DFT results

a single Rh adatom on freestanding 1H-MoS2 monolayer with a vertical O_S + O_S substitutional pair was studied in RPBE on r²SCAN+rVV10 geometries (remark: not checked against measurements), where its barrier to pass through the sheet from where it lands equals 3.46 eV.
Within r²SCAN+rVV10, Lu,Nb-codoped polar orthorhombic ZrO2 (Pca2₁) with 6.25% Lu and 6.25% Nb on the cation sites (all stresses relaxed to zero, one SQS model Zr28Lu2Nb2O64, homogeneous (not domain-wall) switching with polar and spacer layers swapped) (remark: the band's highest image may be no saddle; another path to the same state is lower) is found to have a volume per cation site (at the transition state) of 36.75 Å³ and a computed band gap (at the transition state) of 4.0 eV.
Within transition-state theory on rev-vdW-DF2//r²SCAN+rVV10, the reaction Mo(NtBu)2(NMe2)2 → Mo(NtBu)(NMe2)2* + NtBu* (Mo(NtBu)2(NMe2)2 = bis(tert-butylimido)bis(dimethylamido)molybdenum) at a full inhibitor layer of butylphosphonic acid (bound by BuPO3H2 → PC4H10O3* + ½ H2; 5.9 per nm²), less one molecule per cell, on clean molybdenum (110) surface (10 Pa gas pressure, 1.54 nm² cell) (remark: not checked against measurements; a structure isn't fully relaxed; a surface atom is drawn up, over an unknown barrier; from a constrained structure, not a true saddle; its electronic state is in doubt; the final products' energy is unknown; the reference layer relaxed to a lower form; with estimated vibrations) is found to have a log10 of the net rate per site in s⁻¹, ignoring competing reactions (150 °C) of -89.4, a log10 of the net rate per site in s⁻¹, ignoring competing reactions (250 °C) of -73.5 and a log10 of the net rate per site in s⁻¹, ignoring competing reactions (350 °C) of -62.7.
Within LAK on r²SCAN geometries, an O atom (bonded to 3 In and 1 Ga; 2.73 Å from the defect) at an O vacancy (charge +2; the missing O was bonded to 2 In and 2 Zn; nearest metals In at 2.2 Å, Zn at 2.3 Å, Zn at 2.4 Å, In at 2.5 Å and In at 3.4 Å) in amorphous indium gallium zinc oxide with an atomic ratio of In:Ga:Zn = 4:2:3 (remark: such values missed their lab check; a learned potential made the glass) is found to have a quadrupole coupling C_Q of ¹⁷O of -3.03 MHz.
Within RPBE//rev-vdW-DF2, atomic Zn adlayer on Ru(0001) (1.02 nm² surface supercell) (remark: not checked against measurements; lies above a mixture of thinner and denser layers in rev-vdW-DF2) is found to have a mean adsorption energy per adsorbate (negative if bound) (3.9 per nm²) of -1.26 eV, a mean adsorption energy per adsorbate (negative if bound) (5.9 per nm²) of -1.27 eV, a mean adsorption energy per adsorbate (negative if bound) (7.9 per nm²) of -1.32 eV, a mean adsorption energy per adsorbate (negative if bound) (9.8 per nm²) of -1.32 eV, a mean adsorption energy per adsorbate (negative if bound) (11.8 per nm²) of -1.35 eV and a mean adsorption energy per adsorbate (negative if bound) (13.8 per nm²) of -1.38 eV.
Within r²SCAN+rVV10, the etch step (*O)3Si(OH) + HF(g) + HF(g) → (*O)2SiF(OH) + *OH + HF(g) (HF breaking the Si-O back bond, with a second HF as the proton's relay) on OH-terminated α-cristobalite SiO2(101) (4.9 single silanols/nm²) (surface unit cell of 1.63 nm²) (remark: not checked against measurements) is found to have a co-adsorption energy of both molecules before reaction (negative if bound) of -1.37 eV, a reaction energy (from the separated reactants to the separated products) of -0.05 eV, a reaction energy (from the separated reactants to the separated products, at the best site found) of -0.47 eV and a reaction energy (from the separated reactants to the adsorbed products, before desorption) of -0.67 eV.
oxygen vacancy in Ru(0001)/amorphous Al2O3/Ru(0001) capacitor stack (7.5 angstrom from the electrode's outer atomic plane at interface no. 2, inside non-crystalline Al2O3, bonding partners 3 Al, 10.5×10¹³ per square centimetre) was studied in DFT-r2SCAN (remark: one site in one model; includes a wider rearrangement of the stack; not checked against measurements), where its formation energy at the electrode's Fermi level (against O2 molecules) equals 4.40 eV, its scavenging energy to move this site's O into the electrode (negative if favourable) (between the electrode's inner atoms) equals 5.34 eV and its energy to move this site's O to the nearer interface (negative if favourable) equals 1.25 eV.
Within HISS, Hg on Hf's site in monoclinic HfO2 (P21/c) (net spin 1 μB at charge -3 and 0 μB at charge -4, in a metastable form at charge -4) (remark: one charge is never the lowest (negative U); such values missed their lab check) is found to have a relaxation energy (charge -3, from the geometry of charge -4) of 2.14 eV and a relaxation energy (charge -4, from the geometry of charge -3) of 1.63 eV.
Within r²SCAN (VASP), lead occupying the silicon site at a single Shockley fault with (3,1) stacking on the (0001) plane of SiC (P63mc, hexagonal) (4H, Zhdanov symbol read toward the Si-face, q = 0, referenced to its hexagonal site in bulk) (remark: not checked against measurements) is found to have a site energy (0.9 Å from the fault's middle towards the anion face, in cubic stacking) of 0.056 eV, a site energy (1.6 Å from the fault's middle towards the cation face, in hexagonal stacking) of 0.001 eV, a site energy (3.5 Å from the fault's middle towards the anion face, in cubic stacking) of 0.084 eV, a site energy (4.1 Å from the fault's middle towards the cation face, in hexagonal stacking) of 0.028 eV and a site energy (13.5 Å from the fault's middle towards the anion face, in cubic stacking) of 0.092 eV.
the transformation of CH3C(O)OOH plus Ge(SiH3)3(OSiH3) into CH3COOH plus Ge(SiH3)2(OSiH3)2 under aqueous conditions (non-ionized species at 1 mol·L⁻¹ in pure water, solvent not modeled explicitly) was studied in ωB97M-V/SMD//B3LYP-D4 (remark: checked against only a few measurements), where its Gibbs energy of reaction at 25 °C equals -442.3 kJ/mol and its electronic energy of reaction equals -449.7 kJ/mol.
Within rev-vdW-DF2, Al(iPr-amd)I2 adsorbed on Al-terminated θ-CuAl2(001) (iPr-amd: N,N'-diisopropylacetamidinate) (remark: some starts fell apart, so it may be short-lived) is found to have a zero-point energy change on adsorption of -0.02 eV, a net Bader charge on the adsorbate of -1.88 e, a work function change on adsorption (one adsorbate per 1.83 nm²) of -0.35 eV and a highest harmonic wavenumber of the adsorbate of 3043 cm-1.
Within DFT-r2SCAN, Hf0.5Zr0.5O2 (polar orthorhombic Pca2₁) doped with Y on 6.25% of the cation sublattice and charge-balanced by vacancies on 1.56% of O sites (epitaxially strained to the (001) plane of the polar phase at 0% biaxial strain, in its own lowest-energy orientation, single Hf15Zr15Y2O63 SQS) (remark: not checked against measurements) is found to have a shortest edge of the pseudocubic cell of 5.067 Å, a middle edge of the pseudocubic cell of 5.106 Å and a longest edge of the pseudocubic cell of 5.278 Å.